am-InGaZnO$_{4}$, O atom (bonded to 1 Ga and 2 Zn; 2.69 Å from the defect) at interstitial H (charge -1; as a hydroxyl; nearest metals Zn at 2.6 Å, Zn at 2.7 Å, In at 2.7 Å, In at 2.9 Å and Zn at 3.4 Å) by LAK on r²SCAN geometries (remark: such values missed their lab check; a learned potential made the glass; it may ionize in a larger cell; metals trap two of the electrons, and in HSE06 such forms are almost never as stable as charge +1) -> quadrupole coupling C_Q of ¹⁷O 3.70 MHz
amorphous SiO$_{2}$ slab terminated with OH at an areal density of 4.1 nm⁻², etch step (*O)2SiF2 + CH3F(g) → (*O)SiF3 + *OCH3 (CH3F breaking the Si-O back bond; once the site has reacted with 1 HF), 1.45 nm² slab cell, reaction at the Si with starting bonds of 1.57 and 1.58 Å to F and 1.60 and 1.61 Å to O, of which the 1.61 Å one is cleaved by HSE06-D3(BJ)//r²SCAN+rVV10 (remark: r2SCAN+rVV10 missed its lab check on barriers; one patch of a glass that a learned potential made; one site of one small amorphous model; the surface is metastable, as it has a lower form) -> activation barrier (from the adsorbed state) 2.56 eV, transition-state energy (relative to the separated reactants) 2.20 eV, reverse barrier 2.60 eV, overall barrier (largest rise from any state to a later one) 2.56 eV